DFT results

Rh in Fm$\bar{3}$m, cubic, freestanding 0.76 nm thick membrane with (100) surface orientation, made, slab of 4 atomic layers, ordered O adlayer (6.9 atoms/nm²) on the top surface, 300 K, transport along [001]
functional: r2SCAN
remark: not checked against measurements; for the clean film: magnetic here, unlike the bulk, perhaps spuriously; for the clean film: functionals differ widely on its moments
ratio to the clean film's ballistic conductance (along the same crystal direction): 0.816

ordered Hf$_{0.5}$Zr$_{0.5}$O$_2$ in Pc, monoclinic, substitutional nitrogen impurity at the oxygen site, polar orthorhombic, layer-by-layer Hf/Zr ordering on (001), defect charge +3, O site (nearest neighbors: 2 Zr at 2.04–2.16 Å, 1 Hf at 2.13 Å)
functional: r2SCAN
remark: such values missed their lab check, which had only other elements; the frozen core may make Hf's shifts 10 to 20% too large
initial-state Hf 4f binding-energy shift from the perfect crystal (one atom 2.2 Å from the defect's centre): 0.28 eV
initial-state Hf 4f binding-energy shift from the perfect crystal (one atom 3.5 Å from the defect's centre): 0.57 eV

an adatom of Bi on free-standing monolayer 2H-MoSe2
functional: HSE06
most stable charge with Fermi level in mid gap: 0.00 e
highest stable charge: 1 e
lowest stable charge: 0.00 e

isolated W adatom on Ru(10$\bar{1}$0)
functional: RPBE
remark: the same calculation in r2SCAN+rVV10 missed its lab check on metal adatoms; the program warned about an electronic state; the slab's magnetism may be an artefact
adsorption energy from the free atom (negative if bound): -6.444 eV

low-density amorphous structure of InGaZnO$_4$ at 4.75 grams per cubic centimetre, O atom (bonded to 1 In, 1 Ga and 1 Zn; 3.97 Å from the defect) at interstitial H (charge -1; as a hydroxyl; nearest metals Ga at 2.3 Å, Zn at 2.5 Å, Ga at 2.7 Å, Ga at 2.8 Å and Zn at 3.0 Å)
functional: r2SCAN
remark: such values missed their lab check; a learned potential made the glass; it may ionize in a larger cell; metals trap two of the electrons, and in HSE06 such forms are almost never as stable as charge +1; includes a lasting rearrangement of the glass
quadrupole coupling C_Q of ¹⁷O: 5.01 MHz
field-gradient asymmetry η: 0.66

amorphous InGaZnO_x (In/Ga/Zn molar ratio 1/3/6), Ga atom (bonded to 4 O; to 5 O without the defect; 3.58 Å from the defect) at interstitial H (charge -1; as a hydroxyl; nearest metals Zn at 2.4 Å, Zn at 2.5 Å, Ga at 2.8 Å, Ga at 2.9 Å and Zn at 2.9 Å)
functional: LAK on r²SCAN geometries
remark: such values missed their lab check; a learned potential made the glass; it may ionize in a larger cell; metals trap two of the electrons, and in HSE06 such forms are almost never as stable as charge +1; the sign means little, as η is near 1
quadrupole coupling C_Q of ⁷¹Ga: 24.4 MHz

SiCl$_3$CH$_2$CHCH$_2$(ads) → CH$_2$CHCH$_2$(ads) + SiCl$_3$(ads) on NiSi$_2$(111) with Si termination
functional: RPBE//rev-vdW-DF2
remark: not checked against measurements
reaction energy (each species adsorbed separately): -0.30 eV

Zr(NMe2)4 adsorbed on TiN(111), with a full layer of NH in the places of the next N, coverage 0.68 per nm², intact
functional: r²SCAN+rVV10
remark: an idealized termination
deformation energy of the surface: 0.03 eV
deformation energy of the adsorbate: 0.13 eV
interaction energy of the deformed adsorbate and surface: -1.05 eV
nonlocal dispersion term of the adsorption energy: -0.75 eV

alpha-quartz SiO$_2$, arsenic–vacancy defect pair (As$_{\mathrm{Si}}$–Va$_{\mathrm{O}}$), charge 0, spin 1/2, about C1 symmetry, nucleus: O with 1 Si at 1.62 Å and 1 As at 1.78 Å, 3.91 Å from the atom with the most spin
functional: HSE06
principal ¹⁷O hyperfine value (smallest in size): -10.8 MHz
principal ¹⁷O hyperfine value (middle in size): -12.9 MHz
principal ¹⁷O hyperfine value (largest in size): -21.5 MHz
core-polarization part of the isotropic ¹⁷O hyperfine coupling: 1.17 MHz

aqueous Ga(OH)$_2$(H$_2$O)-OGa(OH)$_2$(H$_2$O) + HBr reaction (Ga–O cleavage, Ga$_2$O$_3$ cluster model), 3 more waters included explicitly, 1 mol dm⁻³ etchant with its components already associated, metal first takes up the new ligand
functional: ωB97M-V/SMD//B3LYP-D4
remark: this method missed its lab check; the metal has fewer neighbors than in many solids, so may react far more easily than its film; the metal may hold too few waters; ωB97M-V's barriers on metals are below measured ones; forms with a further bridge, which can be much lower, were left out
gas-phase electronic part of the Gibbs energy barrier at 25 °C: 79.0 kJ/mol
continuum solvation part of the Gibbs energy barrier at 25 °C: -48.3 kJ/mol
zero-point part of the Gibbs energy barrier at 25 °C: 0.2 kJ/mol
thermal enthalpy part of the Gibbs energy barrier at 25 °C: -2.8 kJ/mol
entropic (-TΔS) part of the Gibbs energy barrier at 25 °C: 6.1 kJ/mol

gas-phase ion-pair formation e⁻ + BCl(NEtMe) → B(NEtMe)⁺ + Cl⁻ + e⁻
functional: PBE0-D3(BJ)//ωB97X-D3(BJ)
remark: not checked against measurements
thermochemical threshold energy at 0 K: 8.23 eV

amorphous Al$_2$O$_3$ with a surface OH density of 7.2 nm⁻², F atom (bonded to Si; F-Si 1.69 Å; one of 3 alike) of intact adsorbed SiF4, adsorbed at a surface density of 0.90 × 10¹⁴ per cm²
functional: r²SCAN+rVV10
remark: one small patch, and a learned potential made the glass; the surface is metastable, as it has a lower form; a bond of the surface opens
height above the adsorbate-free surface's top heavy atom: -1.5 Å

AlCl3 on hydroxylated rutile SnO2(110) (4.7 terminal OH, 4.7 bridging OH per nm²), intact molecule, surface coverage 0.78 nm^-2
functional: rev-vdW-DF2//r²SCAN+rVV10
remark: not checked against measurements; depends on the slab's thickness; a bond of the surface opens
adsorption energy (against half a free Al2Cl6 molecule): -1.30 eV

aqueous oxidation of the Si-H bond of Si(SiH3)(NH2)(OH)-H (a cluster model of silicon with nitrogen) by peracetic acid, 1 M etchant, +3 explicit H2O, multi-step oxidation
functional: ωB97M-V/SMD//B3LYP-D4
remark: this method missed its lab check
electronic energy of the reactant complex relative to the separated reactants: -37.5 kJ/mol
electronic energy of the first transition state relative to the separated reactants (Si-O forms): -31.7 kJ/mol
electronic energy of the intermediate relative to the separated reactants (adduct): -77.9 kJ/mol
electronic energy of the second transition state relative to the separated reactants (H-O forms, Si-H breaks and O-O breaks): -17.0 kJ/mol
electronic energy of the product complex relative to the separated reactants: -534.4 kJ/mol

benzene adsorbed on Co(0001), with a full layer of H in fcc hollows, coverage 1.19 per nm², intact
functional: r²SCAN+rVV10
shortest nonbonded distance from adsorbate C to surface Co: 3.71 Å

Ir in Fm$\bar{3}$m, cubic, silicon substitutional
functional: PBEsol + defect scattering theory
residual resistivity in the dilute limit: 3.95 μΩ cm per at.%

hydroxylated m-HfO$_2$($\bar{1}$11) with 2.3 terminal and 2.3 bridging OH groups per nm², band of the W-O stretch of O bonded to W (mixed with the bend of OH bonded to two Hf; one mode per cell) at the reacting site after the step O-H* + WF6 → O-WF5* + HF, cell covering 1.3 square nanometres
functional: rev-vdW-DF2
remark: not checked against measurements; the product may have lower forms
infrared intensity (per cell, field normal to the surface): 0.2 km/mol

bare Mo(110), reaction Mo(NtBu)2(NMe2)2 → Mo(NtBu)(NMe2)2* + NtBu* (Mo(NtBu)2(NMe2)2 = bis(tert-butylimido)bis(dimethylamido)molybdenum) at a full inhibitor layer of (dimethylamino)trimethylsilane (bound by SiMe3(NMe2) → SiC5H14N* + ½ H2; 2.0 per nm²), 1.54 nm² cell, gas at 10 Pa
functional: transition-state theory on r²SCAN+rVV10
remark: not checked against measurements; from a constrained structure, not a true saddle; its electronic state is in doubt; the inhibitors move aside, over an unknown barrier; with estimated vibrations
log10 of the prefactor of the reaction from the adsorbed state in s⁻¹ (250 °C): 9.5
log10 of the rate constant of the reaction from the adsorbed state in s⁻¹ (250 °C): -33.2

atomic H adsorbed on bare cubic TaN(100), distorted, adsorbate surface density 0.65 × 10¹⁸ m⁻²
functional: r²SCAN+rVV10
remark: distant slab atoms move, so it may depend on the cell's size; the thin slab distorts; the surface is metastable, as it has a lower form
shortest bond from adsorbate H to surface Ta: 1.79 Å

In$_2$O$_3$ in the amorphous state, O atom (bonded to 4 In at 2.08 to 2.36 Å), defect-free quenched configuration #2
functional: HSE06 on r²SCAN geometries
remark: such values missed their lab check; a learned potential made the glass
quadrupole coupling C_Q of ¹⁷O: 2.66 MHz

(Ga, F) co-substituted perovskite BaTiO$_3$ (1 Ga on Ti sites and 1 F on O sites per 8 formula units), zero-stress geometry with Cm symmetry, lowest-energy atomic arrangement found, axes chosen so that a$_{pc}$ ≤ b$_{pc}$ ≤ c$_{pc}$
functional: PBEsol
remark: not checked against measurements
lattice constant a: 3.955 Å
lattice constant b: 3.955 Å
lattice constant c: 4.060 Å
volume per formula unit: 63.52 Å³
mean bond angle at the anions that join octahedra: 174.2 degrees
largest deviation of a cell angle from 90°: 0.1 degrees

amorphous InGaZnO_x (In/Ga/Zn molar ratio 4/2/3), O atom (bonded to 2 In and 2 Zn; 3.76 Å from the defect) at interstitial H (charge -1; as a hydroxyl; nearest metals Zn at 2.3 Å, Ga at 2.3 Å, Zn at 2.6 Å, Zn at 2.7 Å and In at 2.7 Å)
functional: HSE06 on r²SCAN geometries
remark: such values missed their lab check; a learned potential made the glass; metals trap two of the electrons, and in HSE06 such forms are almost never as stable as charge +1
quadrupole coupling C_Q of ¹⁷O: 2.78 MHz

reaction H$_2$* + Cl* → HCl* + H* on Si-terminated tetragonal MoSi$_2$(112)
functional: rev-vdW-DF2
remark: this method missed its lab check
activation barrier from the separately adsorbed reactants: 1.17 eV

the gas-phase dissociation Si(tBu)Cl3 → Si(tBu)Cl2 + Cl
functional: B2GP-PLYP-D3(BJ)//ωB97X-D3(BJ)
remark: not checked against measurements
bond dissociation energy at 0 K: 4.74 eV